Computed values

[RPBE ΔSCF on r2SCAN+rVV10 geometries] clean C54-TiSi₂(001), C atom (bonded to O and Co, and to 2 Si and Ti of the surface; one of 4 alike) of intact adsorbed dicobalt hexacarbonyl tert-butylacetylene, adsorbed at a surface density of 0.64 × 10¹⁴ per cm² (remark: not checked against measurements; the thin slab distorts; the surface is metastable, as it has a lower form; partly dissociated, with a bond stretched by over 18%): core-level C 1s binding-energy shift (relative to C bonded to O and Co in gaseous CCTBA, a mean over 6 such atoms, after adding the adsorbate-free surface's work function) = -4.68 eV
[r2SCAN ΔSCF on r2SCAN+rVV10 geometries] a-SiO₂ functionalized with OH at 4.1 groups/nm², F atom (bonded to Si of the surface) of adsorbed atomic F, adsorbed at a surface density of 0.69 × 10¹⁴ per cm² (remark: its lab check passed, but had no case like this; one small patch, and a learned potential made the glass; the surface is metastable, as it has a lower form; a bond of the surface opens): core-level F 1s binding energy (from the vacuum level of the adsorbate-free surface, calibrated to one measured line) = 693.00 eV
[r2SCAN with HSE06 band edges + a polaron self-interaction correction] monoclinic Al₇BN₈ (Cm, no. 8), Li_B, ordered phase of the alloy: zero phonon line (electron capture at charge -1) = 3.33 eV, relaxation energy (electron capture at charge -1) = 0.75 eV, mean phonon energy (electron capture at charge -1) = 81 meV, lower bound on the Huang Rhys factor (electron capture at charge -1) = 9.2, classical barrier to nonradiative capture (electron capture at charge -1) = 2.24 eV, emission width at 300 K (electron capture at charge -1) = 0.61 eV
[ωB97X-D3(BJ)] product complex of the gas-phase silylation Co(EtCp)2 + SiH4 → Co(EtCp)(SiH3) + EtCpH, doublet; EtCpH: 1-ethylcyclopentadiene: H-C distance (bond that the reaction forms) = 1.10 Å, H-C Mayer bond order (bond that the reaction forms) = 0.92
[HSE] wurtzite AlN (P63mc), Zr on Al's site next to a vacancy of Al, charge -1, spin 1/2, about C1 symmetry, nucleus: Al with 4 N at 1.87 to 1.89 Å, 1.87 Å from the atom with the most spin (remark: the isotropic part lacks core polarization): principal ²⁷Al hyperfine value (smallest in size) = -26.9 MHz, principal ²⁷Al hyperfine value (middle in size) = -30.5 MHz, principal ²⁷Al hyperfine value (largest in size) = -31.2 MHz
[HSE] interstitial hydrogen near the HfO₂/Ge(001) heterointerface, 0.4 Å into the Ge from interface 2, the lower (001) face of Ge against HfO2, bonded to 1 O at charge +1, bonded to 1 O at charge -1 (remark: one site in one model; one charge is only metastable; includes a wider rearrangement of the stack; its rebonding leaves an atom further out short of a bond; the H stays a proton, with its electrons on the stack's own atoms; its depth differs with its charge; this method missed its lab check): transition level above valence band of Ge (0/-1) = -0.81 eV, transition level below conduction band of Ge (0/-1) = 1.48 eV, transition level above valence band of amorphous HfO2 (0/-1) = 0.98 eV, transition level below conduction band of amorphous HfO2 (0/-1) = 4.58 eV
[PBEsol on rescaled r2SCAN geometries] Ti2N (P42/mnm), interstitial He, under 1 bar of He, if no compound forms (remark: not checked against measurements): log10 of the solubility in He atoms per host atom (100 °C) = -45.4, log10 of the solubility in He atoms per host atom (400 °C) = -27.7, log10 of the solubility in He atoms per host atom (800 °C) = -19.5
[ωB97X-D3(BJ)] gas-phase reaction Ru(C2H5)Cp(CO)2 + Si(OH)3(Si(OH)3) → Ru(Si(OH)3)Cp(CO)2 + Si(OH)3(CH2CH3), second reactant: a molecular model of an oxygen vacancy, which is an Si-Si bond; surface modeled: silica: reaction entropy at 298 K and 1 bar = 8.6 J/(mol K), zero-point contribution to the reaction enthalpy = -0.8 kJ/mol
[RPBE on r2SCAN geometries] hexagonal zirconium diboride (P6/mmm, no. 191), Li_Zr (remark: not checked against measurements; may not be converged with the cell's size): solution energy (against bulk Li and bulk Zr) = 2.90 eV
[harmonic transition-state theory on optB88-vdW//rev-vdW-DF2] the reaction Al(CH3)2* + ZrCl4* → Al(CH3)2Cl* + ZrCl3* on Al-terminated D023-ZrAl3(110) (remark: the same calculation in rev-vdW-DF2 missed its lab check on barriers): log10 of the forward rate constant in s⁻¹ (200 °C, per site at unit coverages) = 4.0, log10 of the forward rate constant in s⁻¹ (300 °C, per site at unit coverages) = 5.5, log10 of the forward rate constant in s⁻¹ (400 °C, per site at unit coverages) = 6.5, log10 of the backward rate constant in s⁻¹ (300 °C, per site at unit coverages) = 9.0
[harmonic transition-state theory on rev-vdW-DF2] the reaction CH3CH2I* → CH2CH2I* + H* on Ir(111) precovered with 7.8 CO per nm², 1.03 nm² cell (remark: this method missed its lab check on clean surfaces' barriers; the barrier may be too high, as the path starts above the reactants' lowest state; the layer rearranges into a higher form than its reference, and a lower one may exist): log10 of the reaction probability per collision from the gas (300 °C, if the layer doesn't block it) = -11.7
[r²SCAN] amorphous 1:4:1 indium-gallium-zinc oxide, O atom (bonded to 3 Ga; 2.99 Å from the defect) at interstitial H (charge -1; as H on metal; nearest metals Ga at 1.6 Å, Zn at 2.7 Å, Ga at 3.1 Å, Ga at 3.2 Å and Zn at 3.3 Å) (remark: such values missed their lab check; a learned potential made the glass; usually not the lowest form at this charge): quadrupole coupling C_Q of ¹⁷O = 4.94 MHz, field-gradient asymmetry η = 0.63